Calculated properties

Task: estimate the DFT (r2SCAN) result for BaPdBN (P4/nmm, #129).
Answer: formation enthalpy -0.9 eV per atom

Q: What does r2SCAN+rVV10 give for Al19VTe10S20 (P1, #1)?
A: The V/N is 25 Å^3/atom.

Task: estimate the DFT (r2SCAN) result for Ga(OH)2Cl (C2/c, #15).
Answer: formation enthalpy -1.4 eV per atom

Q: What does DFT (r2SCAN) give for a (0 1 0)-oriented surface of FrRb11(OCN)11(SeCN) (P1, #1)?
A: The surface energy σ is 0.2 J m-2.

Task: estimate the DFT (r2SCAN) result for MgB (R-3m, #166).
Answer: net magnetization 0.0 μ_B/atom

Q: What does G0W0 from r2SCAN give for Ac4SbSi2O8Br (P21/m, #11)?
A: The calculated QP gap at the G0W0 level is 3.55 eV.

Task: estimate the DFT (r2SCAN) result for Ir3Be2Al (P-3m1, #164).
Answer: V/N 12 Å^3/atom

Task: estimate the DFT (r2SCAN) result for Nb6Co3NiSi2 (R-3m, #166).
Answer: largest atomic magnetic moment 1.22 μB, magnetization 0.26 T, modulus of the electron spin polarization P(E_F) 5 % and ferromagnetic stabilization energy relative to the lowest competing magnetic order 6 meV per magnetic atom